- HgTeCl (space group P-1), sheet, 1 layer: rVV10 ionization energy 5.49 eV
- Ag2CuInS4(100) slab (space group No. 82), film thickness 11.2 Å: DFT (LDA) (remark: doubtful: it includes the strain energy of another functional's geometry) surface energy 0.57 J/m2